Simulation summary

When BaSnZnSb2 in Cc is calculated with optB88-vdW, the DOS within ~0.4 eV of EF is 0.150 states/eV per atom.

When MoAl5 in P6322 is calculated with rVV10, the DOS within ~0.4 eV of EF is 0.201 states/eV per atom.